DFT results

## amorphous SiO2 with 4.1×10¹⁴ OH/cm², AlCl3 adsorbed on a full inhibitor layer of (dimethylamino)trimethylsilane (bound by SiMe3(NMe2) + H* → SiC3H9* + C2H7N; 2.8 per nm²), less one molecule per cell,, in-plane cell area 1.45 nm²
r2SCAN+rVV10 results
remark: not checked against measurements; one patch of a glass that a learned potential made; the slab has a lower form
molecular ΔE_ads (negative for binding): -1.50 eV